First-principles data

Br1 Cs1 I2 Sn1 (No. 47), started as Pmmm by MACE-MPA-0 (machine-learned potential) -> cell volume per atom 46 Å³/atom
Cu3 Nb1 V2 (No. 123), on the lattice of V2NbIr3 by r²SCAN -> near-Fermi-level density of states (DOS, window half-width ≈ 0.2 eV) 1.175 states/eV per atom, VRH shear modulus G 45.41 GPa, Young's modulus (Voigt–Reuss–Hill average) 121.3 GPa, single-crystal elastic constant C11 157.2 GPa, single-crystal elastic constant C12 88.59 GPa, single-crystal elastic constant C13 113.5 GPa
Cd1 La1 O1 P1 (No. 166) by r²SCAN -> electron effective mass 0.56 m₀
Mg3 Pb3 Se5 Te1 (No. 156) by PET-OMat-S (machine-learned potential) -> cell volume per atom 34 Å³/atom